Simulation summary

Q: What does r²SCAN+rVV10 give for hafnium ditelluride (Fd-3m, no. 227)?
A: The shear modulus is 22 GPa and the Young's modulus is 55 GPa.

Task: estimate the r²SCAN+rVV10 result for silver magnesium chloride (AgMgCl3) (R-3, no. 148).
Answer: energy of formation -1.59 eV/atom